First-principles data

anti-K2NiF4-type Bi2Ca4O
functional: r2SCAN+rVV10
frequency of ²⁰⁹Bi's highest NQR line: 9.20 MHz

calcium bismuth oxide Ca2Bi2O5 in P-1
functional: r2SCAN+rVV10
frequency of ²⁰⁹Bi's highest NQR line: 116.4 MHz